When Be2TeSe (P-4m2) is calculated with DFT (r2SCAN), the max. phonon frequency is 591 cm-1, the arithmetic mean of the phonon frequencies is 297 cm-1, the Debye temperature from the mean lattice vibrational frequency is 570 K, the maximum phonon gap width Δω_max is 185 cm-1, the energy of zero-point lattice vibrations is 55.3 meV/atom and the specific heat capacity at constant volume c_V (T = 298 K) is 0.363 J/(g K).
When Ba5Pt2O9 (P321, no. 150) (temperature: 300 K) is calculated with DFT (r2SCAN), the cubic anharmonic force as a percentage of the harmonic force at classical thermal displacements is 17, the percent of heat-carrying phonon scattering due to four-phonon processes is 6 and the percentage contribution of tunneling to thermal conductivity is 22.
We ran r2SCAN + spin-orbit coupling on conduction-band electrons in Ca3V2O8 (calcium orthovanadate) (R-3m, no. 166) and found that its max. power factor/τ (T = 300 K) is 15 ×10¹⁰ W/(m K² s), its max. power factor/τ (T = 600 K) is 20 ×10¹⁰ W/(m K² s) and its max. power factor/τ (T = 900 K) is 21 ×10¹⁰ W/(m K² s).
When holes in HgIn4P4S (R3m, no. 160) is calculated with r2SCAN + spin-orbit coupling (remark: The undoped crystal's own electrons and holes change the coefficient by 10 μV/K or more up to 10¹⁸ per cm³ at 900 K, and the second set's often at heavier doping and lower temperature too. Those values hang on the gap, and on giving electrons and holes the same relaxation time. r2SCAN usually makes a gap too narrow. HSE06 gives these bands a gap of 1.16 eV), the Seebeck coefficient α for a doping density of 1e+18/cm³ at 300 K is 468 μV K⁻¹, the Seebeck coefficient α for a doping density of 1e+19/cm³ at 300 K is 279 μV K⁻¹, the Seebeck coefficient α for a doping density of 1e+20/cm³ at 300 K is 123 μV K⁻¹ and the Seebeck coefficient α for a doping density of 1e+21/cm³ at 300 K is 46 μV K⁻¹.
We ran DFT (r2SCAN) on TeO3 (tellurium trioxide) (P6322, no. 182) (temperature: 600 K) and found that its κ_L along a is 14 W m⁻¹ K⁻¹, its phonon thermal conductivity along b is 14 W m⁻¹ K⁻¹ and its κ_lat (c axis) is 30 W m⁻¹ K⁻¹.
We ran DFT (r2SCAN) on BaSrPtO3 (C2/m) and found that its mean on-site force constant Φ_ii of Ba is 109 N/m, its mean on-site force constant Φ_ii of Sr is 116 N/m, its mean on-site force constant Φ_ii of Pt is 358 N/m and its mean on-site force constant Φ_ii of O is 144 N/m.
When holes in GaAl3O6 (R-3, no. 148) is calculated with HSE06 + spin-orbit coupling, the Seebeck coefficient α for a doping density of 1e+18/cm³ at 600 K is 835 μV K⁻¹, the Seebeck coefficient α for a doping density of 1e+19/cm³ at 600 K is 636 μV K⁻¹, the Seebeck coefficient α for a doping density of 1e+20/cm³ at 600 K is 438 μV K⁻¹ and the Seebeck coefficient α for a doping density of 1e+21/cm³ at 600 K is 241 μV K⁻¹.
When SmCrS3 (Pnma, no. 62) (temperature: 600 K) is calculated with DFT (r2SCAN), the upper cut-off frequency enclosing 50% of the integrated spectral thermal conductivity κ(ω) for 100 nm grains is 72 cm-1 and the upper cut-off frequency enclosing 90% of the integrated spectral thermal conductivity κ(ω) for 100 nm grains is 219 cm-1.
When holes in In2AlN3 (Cmc21, no. 36) is calculated with r2SCAN + spin-orbit coupling, the Seebeck coefficient α for a doping density of 1e+18/cm³ at 900 K is 800 μV K⁻¹, the Seebeck coefficient α for a doping density of 1e+19/cm³ at 900 K is 606 μV K⁻¹, the Seebeck coefficient α for a doping density of 1e+20/cm³ at 900 K is 409 μV K⁻¹ and the Seebeck coefficient α for a doping density of 1e+21/cm³ at 900 K is 218 μV K⁻¹.
We ran hybrid DFT (HSE06) on Rb2PuO2Cl4 (C2/m, no. 12) and found that its ε_∞ is 2.77, its refractive index n is 1.66, its double refraction is 0.109, its sub-bandgap reflectance is 0.062 and its α_e is 20.5 Å³ per formula unit.
We ran DFT (r2SCAN) on MgSc2SnO6 (R3) and found that its NLO coefficient d_powder is 2.02 pm/V, its largest second-harmonic generation d coefficient for all-parallel polarisations is 3.47 pm/V and its Miller's delta is 0.076 pm/V.
When conduction-band electrons in SrLa4Al4TiO15 (Cmmm, no. 65) is calculated with r2SCAN + spin-orbit coupling, the Seebeck coefficient α for a doping density of 1e+18/cm³ at 600 K is -742 μV K⁻¹, the Seebeck coefficient α for a doping density of 1e+19/cm³ at 600 K is -544 μV K⁻¹, the Seebeck coefficient α for a doping density of 1e+20/cm³ at 600 K is -346 μV K⁻¹ and the Seebeck coefficient α for a doping density of 1e+21/cm³ at 600 K is -149 μV K⁻¹.